First-principles data

According to r²SCAN, P substituting for Co at the coincidence interface of Si-terminated CoSi2(111) with bcc Ta(110) (substituting for Co 0.6 Å from the interface plane, one solute atom per 1.22 nm², matched at 5:8 surface cells, rotated by 24.7°, Ta strained by 0.5% and -1.5%) (remark: not checked against measurements; an idealized interface, with no sites tried inside the Ta; the solute relaxes over 1 Å off that site) has a solute binding energy relative to a substitutional site in bulk CoSi$_{2}$, negative if bound of 0.29 eV. According to r²SCAN, Cl substituting for Co at the coincidence interface of Si-terminated CoSi2(111) with N-terminated wurtzite AlN(000-1) (solute replacing Co, d = 1.2 Å from the interface plane, solute density 1/1.10 nm⁻², coincidence cell 9:13, twist 13.9°, ε(AlN) = 0.7%, 0.7%) (remark: not checked against measurements; an idealized interface, with no sites tried inside the AlN; may depend strongly on the coverage) has a solute binding energy relative to a substitutional site in bulk CoSi$_{2}$, negative if bound of -1.13 eV. According to r²SCAN, Mn substituted on the Co sublattice at the Si-terminated CoSi$_{2}$(111) ‖ Ta-terminated WC-type TaN(0001) coincidence interface (solute replacing Co, d = 1.8 Å from the interface plane, solute density 1/0.86 nm⁻², coincidence cell 7:12, twist 10.9°, ε(TaN) = -2.2%, -2.2%) (remark: not checked against measurements; an idealized interface, with no sites tried inside the TaN) has a solute binding energy relative to a substitutional site in bulk CoSi$_{2}$, negative if bound of -0.63 eV. At the RPBE level, substitutional Cl on the Co site at the coincidence-site interface of Si-terminated CoSi$_{2}$(111) and elemental Ti(0001) (one solute atom per 0.86 nm², with Ti strained -2.2% and -2.2% to fit a 7:12 surface-cell match at 10.9° rotation) (remark: not checked against measurements; an idealized interface, with no sites tried inside the Ti; the partner has distorted; a lower, rearranged form isn't counted; may depend strongly on the coverage; the interface was relaxed in a higher electronic state) shows an energy of the solute at its most stable segregation site minus that on a substitutional site in bulk CoSi$_{2}$ of -0.50 eV. According to PBEsol, Ni on a Co site at the Σ5 (310)[001] symmetric tilt grain boundary of CaF2-type CoSi$_{2}$ (one impurity atom per 0.89 nm²) (remark: not checked against measurements) has an energy of the solute at its most stable segregation site minus that on a substitutional site in bulk CoSi$_{2}$ of -0.13 eV. At the r²SCAN level, Ti incorporated on the Si sublattice where Si-terminated CoSi$_{2}$(111) meets Ru(0001) in a coincidence lattice (Si site, d = 2.5 Å from interface, 0.86 nm²/solute atom, surface cells 7:13, twist θ = 5.2°, ε(Ru) = 2% and 2%) (remark: not checked against measurements; an idealized interface, with no sites tried inside the Ru) shows a solute binding energy relative to a substitutional site in bulk CoSi$_{2}$, negative if bound of 0.00 eV.